r2SCAN gives the (021) surface of Zr3Fe2Si3 (Cmcm) (ending in Zr over Si) a surface energy of 2.2 J/m2.
r2SCAN+rVV10 with HSE06 band edges gives substitutional magnesium on the beryllium site (MgBe) in alpha-BeCl₂ (Ibam) (at the allowed chemical potentials that minimize its formation energy) a formation energy with Fermi level in mid gap of 0.76 eV.
r2SCAN with HSE06 band edges predicts that substitutional nitrogen on the oxygen site (NO) in La₂W₂O₉ (P1̄) (2i, frac. coords. 0.49 0.15 0.72, growth conditions minimizing the defect's E_form) (remark: further charges may be stable) has a formation energy with Fermi level at valence band top (charge +3) of -2.79 eV, a formation energy with Fermi level at valence band top (charge +2) of -1.36 eV, a formation energy with Fermi level at valence band top (charge +1) of 0.26 eV, a formation energy with Fermi level at valence band top (charge 0) of 2.57 eV and a formation energy with Fermi level at valence band top (charge -1) of 4.41 eV.
CCSD(T) embedded in RPA+ gives H migration by the interstitial mechanism in HfSiO4 (zircon-type, charge -1) (remark: this method missed its lab check) a migration barrier (in all three dimensions) of 0.40 eV.
r2SCAN with HSE06 band edges predicts that substitutional nitrogen on the oxygen site (NO) in LuNbO₄ (P2/c) (4g position, fractional coordinates 0.26, 0.44, 0.98, growth environment where the defect forms most readily) (remark: further charges may be stable) has a formation energy with Fermi level in mid gap of 1.94 eV.
r2SCAN gives an isolated Pd impurity in ScRh₆P₄ (P6̄) (remark: it replaces Rh; with a chemical potential of -0.95 eV for the replaced atom) a heat of solution from its element of -0.41 eV.
r2SCAN gives the (101) surface of V2Si (Pnma) (ending in Si over V) a tensile surface stress averaged over directions of 0.4 N/m.
r2SCAN gives the (20-1) surface of Ca3PtZn3 (C2/m) (ending in Ca over Ca, Ca and Zn) an outer atoms move out from slab middle (Ca) of -0.17 Å.